Calculated properties

LDA predicts that orthorhombic Cu2Ag2In3Sn [Pmm2, no. 25] (remark: doubtful: it includes the strain energy of another functional's geometry) has an energy of mixing from Cu4In3Sn and Ag4In3Sn in the Pmm2 structure of 27.94 meV/atom.